gas-phase reaction SiMe3(iBu) → SiMe3 + iBu by ωB97M(2)//PBE0-D3(BJ) => bond dissociation enthalpy at 298 K 376.5 kJ mol⁻¹
bare Pt(111), C atom (in C9H9O3Ru; bonded to 3 H and C) of the adsorbed product of the step Ru(dmbd)(CO)3 → C9H9O3Ru* + H* (Ru(dmbd)(CO)3 dissociates at a C-H bond of one of the diene's methyls; dmbd = 2,3-dimethylbutadiene), coverage 0.94 per nm² by PBEsol ΔSCF on r²SCAN+rVV10 geometries (remark: its lab check passed, but had no case like this; the program warned about the relaxation's electronic state; the product may have lower forms) => BE(C 1s) relative to the Fermi edge with single-line experimental calibration 283.99 eV
the gas-phase dissociative electron attachment e⁻ + InCl2(SMe) → InCl(SMe)⁻ + Cl by PBE0-D3(BJ)//ωB97X-D3(BJ) (remark: not checked against measurements) => thermochemical onset at 0 K 0.98 eV
thin melt-quenched Al₂O₃ liner on MnP-type PdSi(010), layer of 51 atoms per nm², mean of 2 samples, 137 Å² surface cell by PBEsol + Boltzmann transport (remark: the same calculation in r2SCAN missed its lab check on pure metals; a learned potential made the layer) => diffusivity of surface scattering, 1 - p (0 if perfectly specular) 0.855, surface-scattering contribution to the resistivity–thickness product per surface, thick-film limit, averaged over current directions 19.99 μΩ cm nm, surface-scattering contribution to the resistivity–thickness product per surface, thick-film limit, current along [100] 14.32 μΩ cm nm, surface-scattering contribution to the resistivity–thickness product per surface, thick-film limit, current along [001] 25.72 μΩ cm nm
gaseous Sc(OH)3⁺, doublet, cation of: trihydroxoscandium by ωB97X-D3(BJ) => Hirshfeld charge on Sc 1.12 e, lowest charge on any coordinated OH group from Hirshfeld population analysis -0.16 e, most positive Hirshfeld fragment charge of a hydroxo (OH) ligand 0.02 e, Hirshfeld Nα − Nβ for the Sc atom -0.03, minimum hydroxo ligand spin population (Hirshfeld) 0.00, maximum spin population on an individual hydroxide ligand from Hirshfeld analysis 0.51
native oxide of tungsten, modeled as amorphous WO₃ with 4.1 OH per nm², reaction [C4H9O3P]H* + MoCl5 → [C4H9O3P]MoCl4* + HCl at a full inhibitor layer of butylphosphonic acid (bound by BuPO3H2 + OH* → PC4H10O3* + H2O; 1.4 per nm²), 1.46 nm² cell, gas at 10 Pa by transition-state theory on HSE06-D3(BJ)//r²SCAN+rVV10 (remark: not checked against measurements; no saddle was found; one patch of a glass that a learned potential made; the products lie above the transition state; with estimated vibrations) => log10 of the probability of reaction per gas-surface collision at 400 °C -2.2
surface reaction H₂O(ads) + I(ads) → HI(ads) + OH(ads) on Ni-terminated δ-Ni₂Si(100) in the b < a < c setting by optB88-vdW//rev-vdW-DF2 (remark: not checked against measurements) => reaction energy for separately adsorbed reactants and products 1.18 eV
gaseous Ga(SH), name: (sulfanyl)gallium by ωB97M-V without VV10//ωB97X-D3(BJ) (remark: not checked against measurements) => isotropic static electronic polarizability 8.90 Å3
the reaction HCN* → CN* + H* on Rh(211) by r²SCAN+rVV10//rev-vdW-DF2 (remark: the same calculation in rev-vdW-DF2 missed its lab check; the slab's lower magnetic state isn't used) => activation energy from the adsorbed reactant 0.35 eV, energy of the activated complex relative to the reactant in the gas phase -2.20 eV
unimolecular decomposition of GeO(OH)(g) to Ge(OH)(g) and O(g) by ωB97M-V//ωB97X-D3(BJ) (remark: not checked against measurements) => bond cleavage energy at 0 K 4.03 eV
threefold-coordinated Si atom (Si_3≡Si•) near the interface of Hf₀.₅Zr₀.₅O₂/SiO₂ on Si(001), 0.7 Å into the Si from interface 4, the lower (001) face of Si against SiO2, Fermi level at the VBM of Si, against H2 molecules by r²SCAN (remark: one site in one model; not checked against measurements) => defect formation energy from the H-passivated site, charge state 0 0.99 eV, defect formation energy from the H-passivated site, charge state -1 1.52 eV
the reaction Al(C2H5)3Cl* → Al(C2H5)2Cl* + C2H5* on Al/Co-terminated CoAl(110) by harmonic transition-state theory on optB88-vdW//rev-vdW-DF2 (remark: the same calculation in rev-vdW-DF2 missed its lab check on barriers; close to its periodic image, so may depend on the cell's size; the barrier may be too low, as DFT didn't follow the whole path) => log10(kf/s⁻¹) at 200 °C 12.3, log10(kf/s⁻¹) at 300 °C 12.5, log10(kf/s⁻¹) at 400 °C 12.6, log10(k_rev/s⁻¹) at 300 °C, per site at unit coverages 3.7
(110)-oriented Mo with a (2×1) superstructure of O in threefold hollows (one O per two surface Mo atoms), (dimethylamino)trimethylsilane adsorbed, 1.12 nm² cell by rev-vdW-DF2//r²SCAN+rVV10 (remark: not checked against measurements) => E_ads of the molecule (negative = bound) -0.72 eV
gas-phase ion-pair formation e⁻ + NbMe3 → NbMe2⁺ + CH3⁻ + e⁻ by CCSD(T)//ωB97X-D3(BJ) (remark: not checked against measurements) => thermochemical onset at 0 K 9.44 eV
gas-phase DEA reaction C₂H₃ + e⁻ → C₂H₂ + H⁻, parent molecule: vinyl radical by B2GP-PLYP-D3(BJ)//ωB97X-D3(BJ) (remark: not checked against measurements) => thermochemical onset at 0 K 0.94 eV
third intermediate in the aqueous cleavage of the Si-N bond of Si(NH2)F2-NH2 (a cluster model of silicon nitride) by F⁻, 3 further explicit waters, etchant at 1 mol/L, associative path; at this point: adduct by B3LYP-D4/C-PCM => d(Si–N) for the bond to the leaving group 1.984 Å, length of the new Si-O bond 1.654 Å, angle of the new bond relative to the bond to the leaving group 91 deg
gaseous Y(guan)3, guan: N,N'-diisopropyl-2-dimethylamidoguanidinato by PBE0-D3(BJ) => Y-N internuclear separation (center-ligand) 2.367 Å, q(Y) of the central atom, IAO 1.30 e, QTAIM charge on the central Y 2.21 e
gas-phase ligand exchange Mo(CH2CHCH2)Cp(CO)2 + Zn(C2H5)2 → Mo(C2H5)Cp(CO)2 + Zn(CH2CHCH2)(C2H5) by r²SCAN-D4//ωB97X-D3(BJ) (remark: not checked against measurements) => 298 K enthalpy of the transition structure for elementary step 2 of 2 on the singlet PES relative to infinitely separated reactants 107.4 kJ mol⁻¹
amorphous SiOCN (hydrogen content 11 at.%, cell composition Si₄₀O₄₀N₁₈C₁₀H₁₄), one Kr atom, at one cell's bottleneck, in a ring of 9 Si, 6 N and 3 O atoms, centred 1.64 Å from the nearest atom of the undisturbed glass, closest contact Kr to H 2.42 Å by transition-state theory on r²SCAN+rVV10 (remark: not checked against measurements; the glass is a bond-switching model; uncertain by an order of magnitude or more; a real film may be far more permeable) => log_10 of the 200 °C dilute-gas permeability through that cell, expressed in mol s⁻¹ m⁻¹ Pa⁻¹ -30.8, log_10 of the 400 °C dilute-gas permeability through that cell, expressed in mol s⁻¹ m⁻¹ Pa⁻¹ -25.9
a-SiCN:H (39 at.% H, Si₃₆N₂₂C₂₈H₅₄), reaction Si-H + H2 → Si-H + H2 of one molecule with one Si-H bond, at one 1.49 Å bond picked as typical, with the attacked Si bonded to 1 H, 1 N and 2 C, and the leaving H to 1 Si, in the product by r²SCAN+rVV10 (remark: the glass is a bond-switching model) => r(Si_attacked–H_mol) for the molecule's attacking atom 1.49 Å
cubic indium sesquioxide, H interstitial defect next to a C-on-O substitution, charge -1, C1 symmetry, local vibrational mode: the 3rd highest of 4, an asymmetric In-C-In stretch by r²SCAN => kinetic energy distribution (KED) fraction for the C atom in the defect 0.81, kinetic energy distribution (KED) fraction for the H atom in the defect 0.04, vibration angle of the defect's C atom from a ⟨111⟩ direction 22 deg
amorphous Al₂O₃ bearing 7.2 OH per nm², with adsorbed PCl₃, coverage 0.90 per nm², reacted: split into PCl2 (on O) and HCl (with H from the surface, unbound), 1 P-Cl bond opened by rev-vdW-DF2//r²SCAN+rVV10 (remark: not checked against measurements; one small patch, and a learned potential made the glass; the surface is metastable, as it has a lower form; other products may be lower) => E_ads for reactive adsorption from the gas phase (negative if exothermic) -1.32 eV
an extra O atom in amorphous Ru72B28, mean over cells, most stable site half filled in equilibrium with ideal triplet O2 gas by PBEsol on rescaled r²SCAN geometries (remark: not checked against measurements; a learned potential made the glass) => log₁₀(P_gas/1 bar) at T = 25 °C -10.5, log₁₀(P_gas/1 bar) at T = 100 °C -6.4, log₁₀(P_gas/1 bar) at T = 400 °C 0.7
the gas-phase reaction Ta(NEt)(OMe)3 → Ta(NEt)(OMe)2 + OMe by PBE0-D3(BJ) => Ta-O bond distance to the departing ligand in the reactant complex 1.895 Å, sum of Wiberg-Mayer bond orders to the leaving ligand 0.92, compliance-based force constant of the bond that breaks 399 N/m, total Bader charge of the departing ligand in the reactant complex -0.62 e, electronic dissociation energy to unrelaxed fragments 491 kJ mol⁻¹